First-principles data

compound, system, theory, remark, result
gaseous SbFCl, name: chlorofluoroantimony, ωB97M-V without VV10//ωB97X-D3(BJ), -, electric dipole moment 2.86 D
gas-phase oxidative addition IrCp + SiH2Cl2 → Ir(SiH2Cl)CpCl, -, ωB97M-V//ωB97X-D3(BJ), this method missed its lab check on transition metals' reaction enthalpies; strong spin-orbit coupling is left out, ΔHr(T = 298 K) -304.6 kJ mol⁻¹; Gibbs free energy change for the reaction at 100 °C and 1 bar -233.5 kJ mol⁻¹; Gibbs free energy change for the reaction at 200 °C and 1 bar -213.6 kJ mol⁻¹; Gibbs free energy change for the reaction at 300 °C and 1 bar -193.7 kJ mol⁻¹; Gibbs free energy change for the reaction at 400 °C and 1 bar -173.8 kJ mol⁻¹
gas-phase ion-pair formation e⁻ + GeMeI → GeMe⁺ + I⁻ + e⁻, -, r2SCAN-D4//ωB97X-D3(BJ), not checked against measurements, thermochemical threshold Eth(0 K) 7.06 eV
wurtzite GaN doped with 16.7% Nd on the cation sites, "stress-free, one quasi-random Ga40Nd8N48 cell, lowest unconstrained path found for polarization reversal in 48 formula units", HSE06 on r2SCAN+rVV10 geometries, not checked against measurements, polarization reversal barrier 72.1 meV per formula unit